We ran rev-vdW-DF2 on MoO2I2 adsorbed on Mo(321) precovered with 5.4 Al per nm² (1.11 nm² cell) (remark: it may split as it lands) and found that its longest Mo–O bond in the adsorbed species is 2.11 Å.